DFT results

clean NiAl(110), surface Al atom (bonded to 8 Ni and 5 Al, and to C of the adsorbate; 2.0 Å below the adsorbate-free surface's top heavy atom) beside reacted CF (split into C (on Al and Ni) and F (on Al)), adsorbate coverage of 1.08 per nm² by r²SCAN ΔSCF on r²SCAN+rVV10 geometries (remark: its lab check passed, but had no case like this; its calibration, in a metal, may not carry over; other products may be lower) → binding energy of the Al 2p3/2 photoemission line (zero at the Fermi level, calibrated using one measured line) 72.63 eV
hydroxylated α-Al2O3(0001) (15.3 bridging OH/nm²), surface Al atom (bonded to 5 O; 1.4 Å below the adsorbate-free surface's top heavy atom) beside the adsorbed product of the step O-H* + MoF6 → O-MoF5* + HF, adsorbate coverage of 0.73 per nm² by HSE06 ΔSCF on r²SCAN+rVV10 geometries (remark: its lab check passed, but had no case like this; its calibration, in a metal, may not carry over; the product may have lower forms) → BE(Al 2p3/2) relative to E_vac of the surface prior to adsorption (single-line experimental calibration) 78.03 eV
clean RuAl(110), surface Al atom (bonded to 6 Ru and 3 Al, and to F of the adsorbate; level with the adsorbate-free surface's top heavy atom) beside reacted SiF4 (split into F3Si (on Ru) and F (on Al and Ru)), adsorbate coverage of 1.00 per nm² by RPBE ΔSCF on r²SCAN+rVV10 geometries (remark: its lab check passed, but had no case like this; its calibration, in a metal, may not carry over; other products may be lower) → binding energy of the Al 2p3/2 photoemission line (zero at the Fermi level, calibrated using one measured line) 72.46 eV
clean AlN(10-10), surface Al atom (bonded to 3 N, and to S of the adsorbate; 0.1 Å below the adsorbate-free surface's top heavy atom) beside intact adsorbed EtSH, adsorbate coverage of 1.08 per nm² by PBEsol ΔSCF on r²SCAN+rVV10 geometries (remark: its lab check passed, but had no case like this; its calibration, in a metal, may not carry over; at best metastable, as a reacted form is lower) → BE(Al 2p3/2) relative to E_vac of the surface prior to adsorption (single-line experimental calibration) 77.86 eV